Calculations on ThSi2 [P6/mmm] with r2SCAN yield a formation energy per atom of -0.63 eV/atom. Measurements on it find a formation enthalpy of -174.1 kJ/mol, or -0.6015 eV/atom (hexagonal, 298 K).
With r2SCAN+U, we obtain for Ni2CrO3 [Immm] a formation energy per atom of -1.35 eV/atom.
Calculations on rhombohedral BeBC3N3 [R3m] with r2SCAN (remark: without LO-TO splitting) yield a highest optical phonon frequency at Γ of 2276 cm^-1.
With PBEsol, we obtain for tetragonal Hf2Ni [I4/mcm] an electron-phonon resistivity at 300 K of 119.6 micro-ohm cm.
With r2SCAN, we obtain for rhombohedral BiBO3 [R-3c] a formation energy per atom of -1.97 eV/atom.
With r2SCAN, we obtain for hexagonal TaNb2GaB4 [P-6m2] a theoretical density of 8.87 g cm⁻³, a cohesive energy E_c of 6.76 eV/atom and a DOS(E_F) of 0.337 per eV per atom.
With an optimally tuned hybrid (PBE-based, with a spin-orbit correction), we obtain for orthorhombic K2BiH [Cmcm] an excess of the minimum direct energy gap over E_g as predicted by the optimally tuned hybrid of 0.00 eV.
Calculations on O-phase Ti2NbAl with r2SCAN+rVV10 yield a calculated E_gap of 0.00 eV.